Calculated properties

At the GFN1-xTB (tight binding) level, ordered Ga₀.₆Al₀.₄As₀.₈Sb₀.₂ (R3m) (biaxial ε∥ = -0.8%, (0001) plane) shows a strain energy Es of 1.147 meV atom⁻¹ and a half-trace of the in-plane stress tensor (compression negative) of -0.973 GPa.
According to MACE-MPA-0 (machine-learned potential), ordered Sn₀.₁₂₅Si₀.₈₇₅ (P4̄3m) (under biaxial strain of +1% in the (001) plane, other dimensions fixed) has a strain energy Es of 2.513 meV atom⁻¹ and a half-trace of the in-plane stress tensor (compression negative) of 1.778 GPa.
At the Stillinger-Weber (force field) level, cubic GaN (biaxial ε∥ = +1.6%, (001) plane) shows a strain energy Es of 5.880 meV atom⁻¹ and a half-trace of the in-plane stress tensor (compression negative) of 5.063 GPa.
At the optB88-vdW level, Bi2S3 (R-3m) (+1.5% biaxial strain in the (0001) plane, other dimensions held) shows a strain energy Es of 4.304 meV atom⁻¹ and a half-trace of the in-plane stress tensor (compression negative) of 1.652 GPa.